{"compound": "Al1 As1 Ga1 P1", "space_group": "P3m1, #156", "method": "DFT-PBEsol", "formation energy [eV atom⁻¹]": -0.43}
{"compound": "hexagonal GaTe", "space_group": "P63/mmc, #194", "experimental value": "GaTe (C2/m): formation enthalpy -78.8 kJ/mol (298 K, calorimetry)", "method": "PBE+D3(BJ)", "formation energy [eV atom⁻¹]": -0.31}
{"compound": "BiSbSe2Te", "space_group": "R3m", "system": "sheet, 1 layer", "method": "PET-OMat-S+D3(BJ) (machine-learned potential)", "formation energy [eV atom⁻¹]": -0.18}
{"compound": "As2 In5 P2 Sb1", "space_group": "I-4m2, #119", "method": "DFT-PBEsol", "formation energy [eV atom⁻¹]": -0.15}
{"compound": "Al1 I2 Pd4 Ru1", "space_group": "I4/mmm, #139", "method": "DFT-PBE", "remark": "doubtful: it includes the strain energy of another functional's geometry", "formation energy [eV atom⁻¹]": -0.30}
{"compound": "As2 Mg1 Sn1", "space_group": "R3m, #160", "method": "MACE-MPA-0 (machine-learned potential)", "formation energy [eV atom⁻¹]": -0.27}
{"compound": "Cd1 Pb1 Te2", "space_group": "R-3m, #166", "method": "DFT-PBEsol", "formation energy [eV atom⁻¹]": -0.31}
{"compound": "Mg1 O6 V2", "space_group": "C2/m, #12", "experimental value": "formation enthalpy -526.19 kcal/mol (298 K)", "method": "DFT-PBE", "remark": "doubtful: it includes the strain energy of another functional's geometry", "formation energy [eV atom⁻¹]": -2.45}